formula & case & theory & remark & result \\
\hline
single H$_{2}$ molecule on an intact free-standing monolayer of trigonal-prismatic (1H) WS$_{2}$ & saddle-point configuration for penetration & r²SCAN+rVV10 & the gas bonds to the opening on its way, and may stay there; the molecule splits and forms again on the way & opening enlargement, mean lateral displacement of the nearest S atoms away from the guest 0.03 Å; opening enlargement, mean lateral displacement of the nearest W atoms away from the guest 0.12 Å; largest sheet-atom displacement 0.25 Å; membrane deformation energy 1.25 eV; net spin magnetisation 2 μB \\
one He atom on free-standing graphene with a divacancy & at the transition state for passing through & r²SCAN+rVV10 & - & pore widening, taken as the average in-plane shift of the nearest atoms away from the guest 0.08 Å \\